DFT results

[PBEsol] Lu2ScAlO6 (P-6m2): hole eff. mass (directional harmonic avg.) = 1.505 m_e, polycrystalline shear modulus in the Voigt-Reuss-Hill approximation = 79.67 GPa, Hill-averaged Young's modulus = 208.1 GPa, c11 = 273.4 GPa, c12 = 138.2 GPa
[AM05] AlAsInP (R3m), -0.5% biaxial strain in the (0001) plane: hole eff. mass (directional harmonic avg.) = 0.158 m_e
[PBE] BaCaTi2O6 (P4/mmm), +1.5% biaxial strain in the (001) plane, other dimensions held (remark: doubtful): hole eff. mass (directional harmonic avg.) = 1.186 m_e
[PBEsol] 4H-silicon carbide (P6_3mc), -2.4% biaxial strain in the (0001) plane: hole eff. mass (directional harmonic avg.) = 0.741 m_e, elastic strain energy = 23.57 meV per atom, average in-plane stress (σxx + σyy)/2 (tensile > 0) = -15.82 GPa [lab value: unstrained SiC (4H, P63mc): hole mass 1 m_e (300 K)]
[PBE] CdS (P63mc), on the lattice of CdSe: hole eff. mass (directional harmonic avg.) = 0.266 m_e, polycrystalline shear modulus in the Voigt-Reuss-Hill approximation = 17.91 GPa, Hill-averaged Young's modulus = 44.07 GPa, c11 = 52.88 GPa, c12 = 17.02 GPa [lab value: unstrained CdS (P63mc): hole mass 0.8 m_e (density-of-states), shear modulus 15 GPa, Young's modulus 45 GPa, C11 85.6 GPa; unstrained CdS (hexagonal, P63mc): C12 52.12 GPa (single crystal)]
[PBE] YSc2InN4 (P2/m), +1% uniaxial strain along [001]: hole eff. mass (directional harmonic avg.) = 0.409 m_e, elastic strain energy = 1.087 meV per atom, applied uniaxial stress (σ > 0 for tension) = 2.860 GPa
[GFN1-xTB (tight binding)] GeSi3 (Cm), -1.5% uniaxial strain along [100]: hole eff. mass (directional harmonic avg.) = 0.346 m_e, elastic strain energy = 1.813 meV per atom, applied uniaxial stress (σ > 0 for tension) = -1.720 GPa
[PBE] alpha-NaS (P-62m), +2.4% biaxial strain in the (0001) plane: hole eff. mass (directional harmonic avg.) = 1.119 m_e, elastic strain energy = 4.559 meV per atom, average in-plane stress (σxx + σyy)/2 (tensile > 0) = 1.487 GPa